First-principles data

the antipolar Pbca polymorph of Hf0.5Zr0.5O2 co-substituted with lanthanum (6.25% of metal sites) and gallium (6.25% of metal sites) and compensated by oxygen vacancies (3.12% of oxygen sites) (stress-free, one quasi-random Hf14Zr14La2Ga2O62 cell) was studied in r²SCAN (remark: not checked against measurements), where its smallest of the three pseudocubic lattice parameters equals 5.065 Å, its middle pseudocubic lattice parameter equals 5.136 Å and its longest edge of the pseudocubic cell equals 5.229 Å. Pca2₁ Hf0.5Zr0.5O2 with 6.25% Sc on cation sites, compensated by vacancies on 1.56% of O sites (clamped to the polar phase's (111) plane at +2% biaxial strain, in its own lowest orientation, one quasi-random Hf15Zr15Sc2O63 cell) was studied in GGA-PBEsol (remark: not checked against measurements), where its smallest of the three pseudocubic lattice parameters equals 5.071 Å, its middle pseudocubic lattice parameter equals 5.104 Å and its longest edge of the pseudocubic cell equals 5.275 Å. Within DFT-LDA, P21/c ZrO2 with 12.5% of the cations replaced by Ga, charge-balanced by O vacancies at 3.12% site concentration (stress-free, one quasi-random Zr28Ga4O62 cell) (remark: not checked against measurements) is found to have a smallest of the three pseudocubic lattice parameters of 5.032 Å, a middle pseudocubic lattice parameter of 5.153 Å and a longest edge of the pseudocubic cell of 5.198 Å. Within HSE, tetragonal (P42/nmc) ZrO2 with Ti on 9.38% of the cation sites (stress-free, one quasi-random Zr29Ti3O64 cell) (remark: not checked against measurements) is found to have a smallest of the three pseudocubic lattice parameters of 5.054 Å, a middle pseudocubic lattice parameter of 5.066 Å and a longest edge of the pseudocubic cell of 5.229 Å. calcium-doped tetragonal ZrO2 (space group P42/nmc) with Ca on 3.12% of its cation sites and compensating vacancies on 1.56% of its O sites (stress-free, one quasi-random Zr31CaO63 cell) was studied in DFT-LDA (remark: not checked against measurements), where its smallest of the three pseudocubic lattice parameters equals 5.039 Å, its middle pseudocubic lattice parameter equals 5.039 Å and its longest edge of the pseudocubic cell equals 5.104 Å. Within GGA-PBEsol, P21/c Hf0.5Zr0.5O2 with 12.5% of the cations replaced by La and 12.5% by Nb (stress-free, one quasi-random Hf12Zr12La4Nb4O64 cell) (remark: not checked against measurements) is found to have a smallest of the three pseudocubic lattice parameters of 5.166 Å, a middle pseudocubic lattice parameter of 5.262 Å and a longest edge of the pseudocubic cell of 5.321 Å. Within GGA-PBEsol, tin-doped ZrO2, monoclinic P21/c polymorph, 3.12% cation-site doping (stress-free, one quasi-random Zr31SnO64 cell) (remark: not checked against measurements) is found to have a smallest of the three pseudocubic lattice parameters of 5.127 Å, a middle pseudocubic lattice parameter of 5.207 Å and a longest edge of the pseudocubic cell of 5.299 Å. Within DFT-LDA, tetragonal (P42/nmc) ZrO2 with B on 12.5% of the cation sites and compensating vacancies on 3.12% of the O sites (stress-free, one quasi-random Zr28B4O62 cell) (remark: not checked against measurements; the tetragonal cell is distorted, and is tetragonal only on average) is found to have a smallest of the three pseudocubic lattice parameters of 4.952 Å, a middle pseudocubic lattice parameter of 5.006 Å and a longest edge of the pseudocubic cell of 5.174 Å.